DFT results

Task: estimate the r2SCAN meta-GGA result for Y5ScRh3Pd3 [Imm2].
Answer: average distance d_avg from Y to the 8 nearest atoms 2.980 angstrom

Task: estimate the r2SCAN meta-GGA result for LaY2Ni2Au2 [P-1].
Answer: average distance d_avg from Y to the 8 nearest atoms 3.039 angstrom